## rhodium germanide [Pnma]
LDA results
mean density of states in a window of roughly ±0.2 eV centred on E_F: 0.481 states/eV per atom

## NbW2Al [I4_1/amd]
TM results
mean density of states in a window of roughly ±0.4 eV centred on E_F: 0.823 states/eV per atom